Within r2SCAN on r2SCAN+rVV10 geometries, a free-standing (001) slab of antipolar orthorhombic (Pbca) ZrO2 with 6 cation layers (10.1 × 5.3 × 5.1 Å cell setting, bare surfaces, 2 Zr replaced by Gd in the topmost cation layer and 1 O removed from the slab per 53 Å² cell) (remark: not checked against measurements; includes a lasting rearrangement of the host) is found to have a solution energy (taking up bixbyite Gd2O3 and giving off monoclinic ZrO2) of -0.311 eV per Gd and a change on doping in the vacuum-level step (face near the dopants minus far face) of -0.08 eV.